Computed values

- the gas-phase ligand exchange PtH(CH3)(cod) + AlH3 → PtH2(cod) + AlH2(CH3), cod: 1,5-cyclooctadiene: ωB97X-D3(BJ) Pt-C distance (reacting bond in the first reactant) 2.06 Å, Pt-C Mayer bond order (reacting bond in the first reactant) 0.91, Hirshfeld charge on the Pt in the first reactant 0.27 e, Al-H distance (reacting bond in the second reactant) 1.59 Å, Al-H Mayer bond order (reacting bond in the second reactant) 0.95, Hirshfeld charge on the Al in the second reactant 0.49 e